DFT results

With RPBE//rev-vdW-DF2, we obtain for an adlayer of atomic C on Ir(100) (1.19 nm² cell) (remark: the surface itself rearranges; lies above a mixture of thinner and denser layers in rev-vdW-DF2) a mean formation energy per adsorbate at 8.4 per nm², against CH₄(g) and H₂(g) of 1.69 eV and a mean formation energy per adsorbate at 11.8 per nm², against CH₄(g) and H₂(g) of 2.06 eV.
With optB88-vdW//rev-vdW-DF2, we obtain for CN adlayer/Al-terminated D0₂₃-ZrAl₃(110) (1.47 nm² cell) (remark: not checked against measurements; the surface itself rearranges; may be far too high, as forms that rebuild the surface were set aside) an adlayer formation energy per adsorbate at 9.5 nm⁻², from CH₄(g), NH₃(g) and H₂(g) of 1.99 eV.